| crystal | symmetry | functional | formation energy from the elements [eV per atom] | lab value |
|---|---|---|---|---|
| Zn₂PtSr | Pnma | r2SCAN meta-GGA | -0.63 | - |
| Zn₂Au₈Ag₃ | Cmmm | r2SCAN meta-GGA | -0.07 | - |
| In₃Lu₅ | P6₃/mcm | r2SCAN meta-GGA | -0.45 | - |
| InPtU | P6̄2m | r2SCAN meta-GGA | -0.75 | - |
| Ir₂Zr₂La | I4/mmm | r2SCAN meta-GGA | -0.86 | - |
| HgKCs₂Cl₅ | Cmc2₁ | r²SCAN+rVV10 | -1.83 | - |
| Rb₂CsAs | P6₃/mmc | r²SCAN+rVV10 | -0.40 | - |
| LaMgSn2 | I-42m | r2SCAN meta-GGA | -0.63 | - |
| Mn₅P₄ | I4/m | r2SCAN meta-GGA | -0.51 | - |
| Ag₆Mg₅Y | P2/m | r2SCAN meta-GGA | -0.21 | - |
| Zr5S4 | I4/m | r2SCAN meta-GGA | -1.45 | - |
| CoAgPO₄ | I4̄ | r²SCAN+U | -1.75 | - |
| PdLi₃ | Fm3̄m | r2SCAN meta-GGA | -0.26 | - |
| Rb2SiSe3 | C2/m | r²SCAN+rVV10 | -1.15 | - |
| ordered Na₀.₅Li₀.₅YF₄ | Cmcm | r2SCAN meta-GGA | -4.02 | - |
| Cu₂MgYSi₂ | P3̄m1 | r2SCAN meta-GGA | -0.48 | - |
| Zn₂MgRb₂S₄ | C2/m | r2SCAN meta-GGA | -1.28 | - |
| Pd₉ScTe₂ | P4/mmm | r2SCAN meta-GGA | -0.40 | - |
| Sc₂TmTl₃Te₆ | C2/m | r²SCAN+rVV10 | -1.12 | - |
| AuNb₄C₂ | Cmcm | r2SCAN meta-GGA | -0.49 | - |
| SnAu₂SrGe | P4/nmm | r2SCAN meta-GGA | -0.55 | - |
| IrRh₉Ti₂ | P4/mmm | r2SCAN meta-GGA | -0.45 | - |
| SnPtLaH₂ | P6₃/mmc | r2SCAN meta-GGA | -0.83 | - |
| graftonite-type Mn₃P₂O₈ | P2₁/c | r²SCAN+U | -2.43 | Mn3P2O8 (amorphous): formation enthalpy = -737.5 kcal/mol (amorphous or colloidal precipitate) |
| Ga₃Ni₁₂Mn | P4/mmm | r2SCAN meta-GGA | -0.25 | - |
| Na3Mn2ScSe6 | C2/m | r2SCAN meta-GGA | -1.27 | - |
| KU2O6 | F-43m | r²SCAN+U | -3.16 | - |
| Ca₄PrO₁₀B₃ | Cm | r2SCAN meta-GGA | -3.20 | - |
| RbLiTlF5 | C2/c | r2SCAN meta-GGA | -2.56 | - |
| AmSO₅H | P2₁/c | r2SCAN meta-GGA | -2.08 | - |
| C₅H₁₄AsNO₄ | P2₁ | r²SCAN+rVV10 | -0.51 | - |
| IrFe₂Ba₃O₉ | P6₃mc | r²SCAN+U | -2.20 | - |